Simulation summary

LDA (VWN) predicts that PtAu (10-10) (R-3m) (slab thickness = 6.6 Å) (remark: doubtful: it includes the strain energy of another functional's geometry) has a surface energy per unit area of 1.78 J/m².
LDA predicts that Ba2Ag2CS (11-20) (P-6m2) (slab thickness = 6.4 Å) (remark: doubtful: it includes the strain energy of another functional's geometry) has a surface energy per unit area of 0.70 J/m².
WC predicts that hexagonal gallium nitride (10-10) (slab thickness = 5.5 Å) has a surface energy per unit area of 1.70 J/m².
GGA-PBEsol gives the (11-20) surface of PtSeTe (P3m1) (3.9 Å film) a surface energy per unit area of 0.73 J/m².